First-principles data

[r2SCAN+rVV10 with HSE06 band edges] triclinic C17H17ClN2O3 in P-1, vacant N site, 2i site at (0.46, 0.76, 0.42), in equilibrium with the host's decomposition products: formation energy for EF in the middle of the band gap = 1.90 eV
[r2SCAN with HSE06 band edges] orthorhombic auric oxide in Fdd2, Li in an interstitial position, chemical potentials set by the host's decomposition products (remark: further charges may be stable): formation energy for EF in the middle of the band gap = 1.20 eV
[r2SCAN with HSE06 band edges] AgCuAl2Se4 in I-42m, Al on Cu's site, in the growth that favours it most (remark: further charges may be stable): formation energy for EF in the middle of the band gap = 1.31 eV
[r2SCAN+rVV10 with HSE06 band edges] monoclinic AcBi3S6 in P2_1/m, Eu atom occupying a Bi lattice site, 2e site at (0.81, 0.25, 0.52), most favorable growth conditions for the defect: formation energy for EF in the middle of the band gap = 0.34 eV
[r2SCAN+rVV10 with HSE06 band edges] trigonal CaMg2Bi2 in P-3m1, vacant Bi site, defect formation energy minimized over growth conditions: formation energy for EF in the middle of the band gap = 1.90 eV
[r2SCAN with HSE06 band edges] hexagonal Ca2CuZn2P3 in P6_3/mmc, vacant Cu site, defect formation energy minimized over growth conditions: formation energy for EF in the middle of the band gap = -0.18 eV
[r2SCAN+rVV10 with HSE06 band edges] hexagonal Cs2Ni3S4 in P6_3/mmc, vacant Cs site, defect formation energy minimized over growth conditions: formation energy for EF in the middle of the band gap = 0.45 eV
[r2SCAN+rVV10 with HSE06 band edges] chalcopyrite cadmium tin phosphide, vacant Cd site, defect formation energy minimized over growth conditions (remark: further charges may be stable): formation energy for EF in the middle of the band gap = 2.20 eV